Computed values

According to r2SCAN meta-GGA, Sr2Pd2Si (Fdd2, No. 43) has an imaginary part of the dielectric constant due to interband transitions at 3 eV of 7.4 and an imaginary part of the dielectric constant due to interband transitions at 5 eV of 5.2.
According to r2SCAN meta-GGA, La2MgAl3 (P6_3/mmc, No. 194) has an imaginary part of the dielectric constant due to interband transitions at 3 eV of 13 and an imaginary part of the dielectric constant due to interband transitions at 5 eV of 7.1.
At the r2SCAN meta-GGA level, Ti6IrCu (I4/mmm, No. 139) shows an imaginary part of the dielectric constant due to interband transitions at 0.5 eV of 89, an imaginary part of the dielectric constant due to interband transitions at 0.75 eV of 65, an imaginary part of the dielectric constant due to interband transitions at 1 eV of 50, an imaginary part of the dielectric constant due to interband transitions at 1.25 eV of 41, an imaginary part of the dielectric constant due to interband transitions at 1.5 eV of 32 and an imaginary part of the dielectric constant due to interband transitions at 2 eV of 23.
At the r2SCAN meta-GGA level, Yb2BeSi3 (Fmmm) shows an imaginary part of the dielectric constant due to interband transitions at 3 eV of 14 and an imaginary part of the dielectric constant due to interband transitions at 5 eV of 12.
According to r2SCAN meta-GGA, YNiSiC (P4/nmm, No. 129) has an imaginary part of the dielectric constant due to interband transitions at 0.5 eV of 6.5, an imaginary part of the dielectric constant due to interband transitions at 0.75 eV of 8.6, an imaginary part of the dielectric constant due to interband transitions at 1 eV of 21, an imaginary part of the dielectric constant due to interband transitions at 1.25 eV of 29, an imaginary part of the dielectric constant due to interband transitions at 1.5 eV of 18 and an imaginary part of the dielectric constant due to interband transitions at 2 eV of 11.
According to r2SCAN meta-GGA, LaNiZnAl (R3m, No. 160) has an imaginary part of the dielectric constant due to interband transitions at 3 eV of 9.1 and an imaginary part of the dielectric constant due to interband transitions at 5 eV of 7.2.
According to r2SCAN+rVV10, 1T-VS2 (P-3m1, No. 164) has an imaginary part of the dielectric constant due to interband transitions at 0.5 eV of 33, an imaginary part of the dielectric constant due to interband transitions at 0.75 eV of 27, an imaginary part of the dielectric constant due to interband transitions at 1 eV of 30, an imaginary part of the dielectric constant due to interband transitions at 1.25 eV of 19, an imaginary part of the dielectric constant due to interband transitions at 1.5 eV of 10 and an imaginary part of the dielectric constant due to interband transitions at 2 eV of 14.
According to r2SCAN meta-GGA, Nb2NiCu (P4/mmm, No. 123) has an imaginary part of the dielectric constant due to interband transitions at 0.5 eV of 71, an imaginary part of the dielectric constant due to interband transitions at 0.75 eV of 42, an imaginary part of the dielectric constant due to interband transitions at 1 eV of 40, an imaginary part of the dielectric constant due to interband transitions at 1.25 eV of 39, an imaginary part of the dielectric constant due to interband transitions at 1.5 eV of 29 and an imaginary part of the dielectric constant due to interband transitions at 2 eV of 13.
At the r2SCAN meta-GGA level, ScZrTi2N4 (P2/m) shows an imaginary part of the dielectric constant due to interband transitions at 3 eV of 2.5 and an imaginary part of the dielectric constant due to interband transitions at 5 eV of 6.8.
According to r2SCAN meta-GGA, Mo6Cr7 (R-3m) has an imaginary part of the dielectric constant due to interband transitions at 0.5 eV of 124, an imaginary part of the dielectric constant due to interband transitions at 0.75 eV of 82, an imaginary part of the dielectric constant due to interband transitions at 1 eV of 56, an imaginary part of the dielectric constant due to interband transitions at 1.25 eV of 45, an imaginary part of the dielectric constant due to interband transitions at 1.5 eV of 41 and an imaginary part of the dielectric constant due to interband transitions at 2 eV of 35.
At the r2SCAN meta-GGA level, CaZn4 (I4/mmm) shows an imaginary part of the dielectric constant due to interband transitions at 3 eV of 8.8 and an imaginary part of the dielectric constant due to interband transitions at 5 eV of 3.5.
At the r2SCAN+rVV10 level, AgSn3Se4 (Cmmm, No. 65) shows an imaginary part of the dielectric constant due to interband transitions at 0.5 eV of 19, an imaginary part of the dielectric constant due to interband transitions at 0.75 eV of 12, an imaginary part of the dielectric constant due to interband transitions at 1 eV of 10, an imaginary part of the dielectric constant due to interband transitions at 1.25 eV of 12, an imaginary part of the dielectric constant due to interband transitions at 1.5 eV of 17 and an imaginary part of the dielectric constant due to interband transitions at 2 eV of 22.
According to r2SCAN meta-GGA, CaRh3O4 (Pm-3n, No. 223) has an imaginary part of the dielectric constant due to interband transitions at 3 eV of 7.5 and an imaginary part of the dielectric constant due to interband transitions at 5 eV of 4.9.
At the r2SCAN meta-GGA level, Sr2Zn5In (Cmcm) shows an imaginary part of the dielectric constant due to interband transitions at 3 eV of 9.5 and an imaginary part of the dielectric constant due to interband transitions at 5 eV of 3.6.
At the r2SCAN meta-GGA level, Cu15Ga4Si (P4/mmm, No. 123) shows an imaginary part of the dielectric constant due to interband transitions at 3 eV of 6.6 and an imaginary part of the dielectric constant due to interband transitions at 5 eV of 7.2.
According to r2SCAN meta-GGA, Hf4AuGeN2 (P-6m2, No. 187) has an imaginary part of the dielectric constant due to interband transitions at 0.5 eV of 68, an imaginary part of the dielectric constant due to interband transitions at 0.75 eV of 53, an imaginary part of the dielectric constant due to interband transitions at 1 eV of 43, an imaginary part of the dielectric constant due to interband transitions at 1.25 eV of 40, an imaginary part of the dielectric constant due to interband transitions at 1.5 eV of 32 and an imaginary part of the dielectric constant due to interband transitions at 2 eV of 18.